Computed values

low-density non-crystalline InGaZnO4 (mass density 5.53 g/cm³), In atom (neighbours O at 2.05, 2.07, 2.13, 2.13 and 2.17 Å; nearest metal Ga at 2.94 Å; 2.67 Å from the defect) at interstitial H (charge +1; as a hydroxyl; nearest metals In at 2.6 Å, In at 2.7 Å, Zn at 2.8 Å, Zn at 3.0 Å and In at 3.1 Å) by r2SCAN ΔSCF (remark: not checked against measurements; a learned potential made the glass; without the cell's charged background, about 0.2 eV higher per unit of positive charge) => In 3d core-level binding energy shift relative to the In average in the defect-free film 0.26 eV